Crystal, Symmetry, Case, Functional, Result
Rh₂Ir₃Pt₃, No. 21, -, GGA-PBEsol, longitudinal sound velocity vl (polycrystalline) 5.252 km s⁻¹; transverse sound velocity vt of the polycrystalline aggregate 2.886 km s⁻¹; elastic-constant Debye temperature TD 395.1 K
CuBS₂, No. 122, "Ni(B), on 1 of 10 sublattice sites", PET-OMat-S (machine-learned potential), ΔE_sub 0.52 eV